DFT results

compound	symmetry	case	theory	remark	theoretical bandgap [eV]
PuI3	Cmcm	-	HISS	doubtful	2.7
Mg<sub>3</sub>Zn<sub>2</sub>(100)	Immm, #71	6.6 Å thick film	HSE03	-	0.0